formula & symmetry & functional & remark & result \\
\hline
Sc$_{4}$IrGe$_{8}$ & Pmm2 & r²SCAN & - & resistivity times mean free path along worst axis 58.0 ×10⁻¹⁶ Ω m² \\
Ti$_{2}$PtZn & I4/mmm & r²SCAN & - & absorption of a small sphere in water (400 to 700 nm) 18 μm²/μm³; absorption of a small sphere in water (700 to 1350 nm) 5.6 μm²/μm³ \\
ordered CaIn$_{0.5}$Ga$_{0.5}$N & P4mm & r²SCAN & - & nearest neighbours (Ga–N) 1.84 Å; nearest neighbours (In–N) 2.08 Å; nearest neighbours (Ca–N) 2.36 Å \\
U$_{4}$Al$_{7}$Si$_{5}$ & I4/mmm & r²SCAN & - & mean Bader basin volume (U) 21.2 Å³; mean Bader basin volume (Al) 15.6 Å³; mean Bader basin volume (Si) 19.7 Å³ \\
Br8 Ga2 In1 U1 & No. 10 & r²SCAN+rVV10 & - & sizes of spin moments (with spin-orbit coupling, U) 2.59 μB; net spin moment (with spin-orbit coupling) 2.90 μB per formula unit \\
La$_{5}$Pd$_{2}$Au$_{2}$ & Cmce & r²SCAN & - & plasma frequency 2.11 eV; rms Fermi velocity 2.19 ×10⁵ m/s; resistivity times mean free path 27.0 ×10⁻¹⁶ Ω m²; lowest plasma frequency 1.80 eV; highest plasma frequency 2.51 eV; resistivity times mean free path along best axis 20.4 ×10⁻¹⁶ Ω m² \\
Sc$_{2}$RuGeSi & C2/m & r²SCAN & metallic, and in good metals electrons carry most of the heat & bulk over shear modulus 1.73; longitudinal sound speed 6.30 km/s; transverse sound speed 3.60 km/s; mean sound speed 4.00 km/s; Debye temperature 459 K; minimum lattice thermal conductivity 1.1 W/(m K) \\
MgCu$_{4}$Al$_{8}$ & I4/mmm & r²SCAN & - & reflectance (450 nm) 78 %; reflectance (550 nm) 75 %; reflectance (633 nm) 72 %; reflectance (650 nm) 72 % \\
Bi$_{2}$SbS$_{4}$I & C2/m & r²SCAN+rVV10 & - & mean Bader basin volume (Bi) 22.8 Å³; mean Bader basin volume (Sb) 20.1 Å³; mean Bader basin volume (S) 26.6 Å³; mean Bader basin volume (I) 39.5 Å³ \\
Cs$_{2}$Lu$_{7}$CCl$_{18}$ & R$\bar{3}$ & r²SCAN+rVV10 & - & energy of formation -2.5 eV/atom \\
LiCdCoF$_{6}$ & C2/c & r²SCAN+U shifted to the HSE06 gap & - & onset of direct absorption at 1 per μm 3.94 eV; calculated onset above band gap 0.08 eV; onset of direct absorption at 10 per μm 4.99 eV; direct absorption at 589 nm 0.00 per μm; efficiency of an ideal solar cell 0.5 μm thick by direct absorption 0.0 % \\
K$_{2}$CuPu$_{3}$O$_{12}$ & P$\bar{1}$ & r²SCAN+U & - & energy of formation -2.2 eV/atom \\
Sr$_{2}$Ca$_{2}$Au & C2/m & r²SCAN & - & field gradient Vzz (Sr) -3.82 ×10²¹ V/m²; field gradient's asymmetry (Sr) 0.52; quadrupole coupling size (Sr) 28.2 MHz; highest NQR line (Sr) 4.59 MHz \\
MgRu2O8 & P1 & HSE & - & calculated band gap 0.6 eV \\
Pd$_{2}$Au$_{2}$In & C2/m & r²SCAN & - & field gradient Vzz (In) 0.95 ×10²¹ V/m²; field gradient's asymmetry (In) 0.55; quadrupole coupling size (In) 17.7 MHz; highest NQR line (In) 2.87 MHz \\
Ba$_{3}$Y$_{2}$MoO$_{9}$ & C2/c & r²SCAN & - & mean Bader basin volume (Ba) 23.3 Å³; mean Bader basin volume (Y) 12.1 Å³; mean Bader basin volume (Mo) 8.4 Å³; mean Bader basin volume (O) 14.3 Å³ \\